Calculated properties

At the PBE0-D3(BJ) level, gaseous PBr shows a P-L bond length (L bound through Br) of 2.171 Å, an intrinsic atomic orbital charge on the central P of 0.09 e and an atoms-in-molecules (AIM) charge of the central P atom of 0.39 e.
According to ωB97X-D3(BJ), gaseous PBr2⁺ (singlet, cation of: phosphorus dibromide) has a central atom–ligand distance d(P–Br) of 2.093 Å and a bond angle ∠(Br–P–Br) of 106 deg.
According to ωB97X-D3(BJ), gaseous PBr3⁺ (doublet, cation of: phosphorus tribromide) has a central atom–ligand distance d(P–Br) of 2.111 Å and a bond angle ∠(Br–P–Br) of 112 deg.